First-principles data

[TM] alpha-PbO2-type magnesium hydride, +0.8% uniaxial strain along [010]: hole eff. mass (directional harmonic avg.) = 1.222 m_e, E_strained − E_unstrained = 0.072 meV atom⁻¹, applied uniaxial stress (σ > 0 for tension) = 0.520 GPa
[HSE06+D3(BJ)] C₅H₅N₃O in P1̄, #2, at 2 GPa: calculated minimum direct band gap = 3.724 eV
[DFT-HSE06] NaCd₄Bi₃ in P4/mmm, #123: electronic DOS in a window of about ±0.2 eV centered on the Fermi energy = 0.123 states/eV per atom
[DFT-HSE06] MgHf₂Pt₄Zn in R3̄m, #166: lowest Γ-point phonon frequency excluding acoustic modes (imaginary reported as negative) = -34.37 cm⁻¹
[DFT-PBEsol] La₂ZrO₂ in I4/mmm, #139: lowest Γ-point phonon frequency excluding acoustic modes (imaginary reported as negative) = 62.88 cm⁻¹
[DFT (LDA)] Ti3Sb in Pm-3n, -0.8% biaxial strain in the (001) plane: calculated energy gap = 0.00 eV; vs lab value: unstrained Ti3Sb (A15, Pm-3n): band gap 0 eV (a metal, no gap)
[PBEsol+U] CaNiF₆ in R3̄, #148, +2.4% biaxial strain in the (11-20) plane: E_strained − E_unstrained = 2.562 meV atom⁻¹, average of the two in-plane principal stresses (tension taken as positive) = 1.287 GPa
[DFT (LDA)] CsCaSbCl6 in P312, -0.5% biaxial strain in the (0001) plane (remark: doubtful: it relaxed to a cell whose proportions differ from the given one's by over 8%): E_strained − E_unstrained = 0.179 meV atom⁻¹, average of the two in-plane principal stresses (tension taken as positive) = -0.191 GPa
[DFT-PBEsol] Mo₄Cu₃Ni₃ in P3m1, #156: volume = 13.0 A^3/atom
[PET-MAD-S 1.6 (machine-learned potential)] Mg₂Sn₂P₃As in C2, #5 (remark: without LO-TO splitting): highest-frequency Γ mode without LO–TO splitting = 347 cm⁻¹
[Stillinger-Weber (force field)] HgZnSeTe in P3m1: C44 = 18.53 GPa, Voigt-Reuss-Hill Poisson ratio ν_VRH = 0.339, polycrystalline longitudinal elastic wave velocity v_l = 3.349 km/s, v_t (polycrystal) = 1.653 km/s, θ_D from the mean sound velocity = 181.9 K
[DFT-PBEsol] AgCu₃Ga₃ in I4mm, #107: E_form = -0.04 eV/atom